H transfer to the surface, BH2OC(CH3)(CHC(CH3)(O))* → BHOC(CH3)(CHC(CH3)(O))* + H*, on Ru(10-15)
functional: r2SCAN+rVV10//rev-vdW-DF2
remark: the same calculation in rev-vdW-DF2 missed its lab check
forward activation barrier from the adsorbed reactant: 0.08 eV
apparent activation barrier, referenced to the gas-phase reactant: -3.53 eV

the reaction SiH4* → SiH3* + H* on Mo(110) precovered with 6.2 Br per nm², 1.12 nm² cell
functional: optB88-vdW//rev-vdW-DF2
remark: the same calculation in rev-vdW-DF2 missed its lab check on clean surfaces' barriers; an adsorbed state may be short-lived; it may split as it lands
forward activation barrier from the adsorbed reactant: 0.08 eV

CHC(O)CHCO(a) → OCCHCO(a) + CH(a) on the cobalt (0001) surface
functional: optB88-vdW//rev-vdW-DF2
remark: the same calculation in rev-vdW-DF2 missed its lab check
forward activation barrier from the adsorbed reactant: 0.37 eV

Mo(NH)(OH)Cl2* dissociation to Mo(NH)Cl2* + OH* on β-Mo2N(001) (Mo/N termination)
functional: RPBE//rev-vdW-DF2
remark: the program warned about an electronic state
forward activation barrier from the adsorbed reactant: 1.12 eV

reaction Cu(hfac)2* → Cu(CF3C(O)CC(CF3)O)(hfac)* + H* on Al-terminated θ-CuAl2(001) precovered with 15.9 Al per nm², 1.83 nm² cell, hfac: hexafluoroacetylacetonate
functional: RPBE//rev-vdW-DF2
remark: it may split as it lands; only an estimate, as no saddle converged
forward activation barrier from the adsorbed reactant: 2.40 eV

elementary step SiCl2CH3* + * → SiClCH3* + Cl* on TaSi2(10-12) with Si termination
functional: r2SCAN+rVV10//rev-vdW-DF2
remark: the same calculation in rev-vdW-DF2 missed its lab check
forward activation barrier from the adsorbed reactant: 0.19 eV

formation of cyclo[C(CHCH3)CHCHCHCH]* and H* from adsorbed C5H4Et on Ir(211)
functional: optB88-vdW//rev-vdW-DF2
remark: the same calculation in rev-vdW-DF2 missed its lab check; the barrier may be too low, as DFT didn't follow the whole path
forward activation barrier from the adsorbed reactant: 0.37 eV

SiH3CH3* → SiH2CH3* + H* on the Si-terminated C54-TiSi2(111) surface
functional: rev-vdW-DF2
remark: this method missed its lab check; only an estimate, as no saddle converged
forward activation barrier from the adsorbed reactant: 0.03 eV
apparent activation barrier, referenced to the gas-phase reactant: -0.40 eV

elementary step CNC(CH3)NC* → CNC(CH2)NC* + H* at the Co/Si-terminated (100) surface of CoSi
functional: r2SCAN+rVV10//rev-vdW-DF2
remark: the same calculation in rev-vdW-DF2 missed its lab check; the slab's lower magnetic state isn't used
forward activation barrier from the adsorbed reactant: 1.03 eV

decomposition of CH2N* into HCN* and H* over the Mo/Si-terminated (110) facet of MoSi2 in its tetragonal phase
functional: rev-vdW-DF2
remark: this method missed its lab check
forward activation barrier from the adsorbed reactant: 1.03 eV

the reaction Ti(CH3NCH2)(N(CH3)2)* → Ti(N(CH3)2)* + CH3NCH2* on Al-terminated γ-TiAl(110)
functional: r2SCAN+rVV10//rev-vdW-DF2
remark: the same calculation in rev-vdW-DF2 missed its lab check; the energy of spin polarization is rev-vdW-DF2's; the slab's lower magnetic state isn't used
forward activation barrier from the adsorbed reactant: 1.97 eV

reaction TiCpNCl* → TiCpCl* + N* on N/Ti-terminated TiN(100)
functional: optB88-vdW//rev-vdW-DF2
remark: the same calculation in rev-vdW-DF2 missed its lab check
forward activation barrier from the adsorbed reactant: 2.63 eV

the reaction SiH3CH3* → CH3* + SiH3* on Cu(111)
functional: RPBE//rev-vdW-DF2
remark: a lower path, on which other bonds change too, may exist; the reactant is unbound in this method, so this means little
forward activation barrier from the adsorbed reactant: 1.81 eV

elementary step PF2* + * → PF* + F* on CoSi2(111) with Si termination
functional: rev-vdW-DF2
remark: this method missed its lab check
forward activation barrier from the adsorbed reactant: 0.57 eV

reaction Ir(cyclo[C(CHCH3)CHCHCHCH])* → Ir* + cyclo[C(CHCH3)CHCHCHCH]* on Si-terminated IrSi(011) (axes b < a < c)
functional: rev-vdW-DF2
remark: this method missed its lab check; the saddle is mainly another motion than the bond's breaking
forward activation barrier from the adsorbed reactant: 1.75 eV

the reaction HF* → F* + H* on Si-terminated PtSi(011) (axes b < a < c)
functional: RPBE//rev-vdW-DF2
forward activation barrier from the adsorbed reactant: 0.40 eV
apparent activation barrier, referenced to the gas-phase reactant: 0.35 eV

the reaction SiHN(CH3)2* → SiN(CH3)2* + H* on Si-terminated MnP-type RhSi(011) (axes b < a < c)
functional: rev-vdW-DF2
remark: this method missed its lab check
forward activation barrier from the adsorbed reactant: 0.75 eV

the reaction Al(C2H5)3F* → Al(C2H5)3* + F* on Al/Ir-terminated IrAl(110)
functional: r2SCAN+rVV10//rev-vdW-DF2
remark: the same calculation in rev-vdW-DF2 missed its lab check; a bond is so stretched that an adsorbate may be little more than its pieces
forward activation barrier from the adsorbed reactant: 1.49 eV

elementary step SiCl2N(C(CH3)(NCH3))(CH3)* → SiClN(C(CH3)(NCH3))(CH3)* + Cl* on CsCl-structured RuSi(110) with mixed Ru/Si termination
functional: optB88-vdW//rev-vdW-DF2
remark: the same calculation in rev-vdW-DF2 missed its lab check
forward activation barrier from the adsorbed reactant: 0.98 eV

H transfer to the surface, BHOC(CH3)(CHC(CH3)(O))* → BOC(CH3)(CHC(CH3)(O))* + H*, on Rh(211)
functional: optB88-vdW//rev-vdW-DF2
remark: the same calculation in rev-vdW-DF2 missed its lab check; a bond is so stretched that an adsorbate may be little more than its pieces
forward activation barrier from the adsorbed reactant: 0.00 eV

the reaction CH3CCHC(CH2)O* → CH3CCHCCH2* + O* on Ni/Si-terminated NiSi(111)
functional: r2SCAN+rVV10//rev-vdW-DF2
remark: the same calculation in rev-vdW-DF2 missed its lab check
forward activation barrier from the adsorbed reactant: 1.21 eV

elementary step CH4* → CH3* + H* at the Al/Rh-terminated (110) surface of RhAl
functional: optB88-vdW//rev-vdW-DF2
remark: the same calculation in rev-vdW-DF2 missed its lab check
forward activation barrier from the adsorbed reactant: 0.92 eV
apparent activation barrier, referenced to the gas-phase reactant: 0.77 eV

elementary step CHCHCC* + * → CHCCC* + H* on Al3Ta(110) with Al termination
functional: RPBE//rev-vdW-DF2
remark: the surface itself rearranges
forward activation barrier from the adsorbed reactant: 2.21 eV

elementary step CH2C(CH)C(CH2)CH2* + * → CH2C(C)C(CH2)CH2* + H* on RuAl(100) with Al termination
functional: r2SCAN+rVV10//rev-vdW-DF2
remark: the same calculation in rev-vdW-DF2 missed its lab check
forward activation barrier from the adsorbed reactant: 1.13 eV